With DFT (r2SCAN), we obtain for an O atom (bonded to 3 In at 2.00 to 2.15 Å) in low-density a-InGaZnO$_{4}$ (ρ = 5.24 g/cm³) (no defects, quench #1) (remark: such values missed their lab check; a learned potential made the glass) a nuclear quadrupole coupling constant C_Q of ¹⁷O of -4.83 MHz and an asymmetry parameter η of the electric field gradient tensor of 0.69.

Calculations on an O atom (bonded to 3 Ga; 3.74 Å from the defect) at an O vacancy holding two H (charge 0; as two H on metals; the missing O was bonded to 2 In, 1 Ga and 1 Zn; nearest metals In at 1.8 Å, Ga at 2.1 Å, Zn at 2.4 Å, In at 2.4 Å and In at 3.4 Å) in amorphous In-Ga-Zn oxide (In:Ga:Zn = 2:3:1) with DFT (r2SCAN) (remark: such values missed their lab check; a learned potential made the glass) yield a nuclear quadrupole coupling constant C_Q of ¹⁷O of 5.40 MHz and an asymmetry parameter η of the electric field gradient tensor of 0.10.

Calculations on an O atom (bonded to 1 In and 3 Zn at 1.94 to 2.28 Å) in amorphous In-Ga-Zn oxide (In:Ga:Zn = 1:1:2) (defect-free, quenched sample 6) with LAK on r2SCAN geometries (remark: such values missed their lab check; a learned potential made the glass) yield a nuclear quadrupole coupling constant C_Q of ¹⁷O of -2.60 MHz.

Calculations on an O atom (bonded to 4 In; 2.71 Å from the defect) at an O vacancy (charge +2; the missing O was bonded to 4 In; nearest metals In at 1.9 Å, In at 2.3 Å, In at 2.6 Å, In at 2.8 Å and In at 3.0 Å) in amorphous In2O3 with HSE06 on r2SCAN geometries (remark: such values missed their lab check; a learned potential made the glass) yield a nuclear quadrupole coupling constant C_Q of ¹⁷O of 3.44 MHz.